We ran GGA-PBEsol on MgPb4Se2Te3 in R3m, no. 160 (remark: without LO-TO splitting) and found that its highest Γ-point phonon frequency is 207 cm⁻¹.